Simulation summary

1. SnPb5C4Ge2 [P1]: rev-vdW-DF2 (remark: doubtful: it includes the strain energy of another functional's geometry) energy of mixing ΔE_mix (reference states: Pb3C2Ge and Sn3C2Ge, both in space group Imm2) 1.098 meV per atom